Calculated properties

When Ni3Si2Te4 (space group P-3m1) (non-spin-polarized) is calculated with r²SCAN+rVV10, the volume is 19.7 Å³ per atom.